* InGa4N2As3 (R3m), at 3 GPa: r2SCAN cell length a 3.696 Å, unit-cell edge length c 46.44 Å, density ρ 5.863 g cm⁻³, mean nearest-neighbor separation 2.199 Å, minimum distance from As to its nearest neighbors 2.331 Å, distance from As to its farthest first-shell neighbor 2.522 Å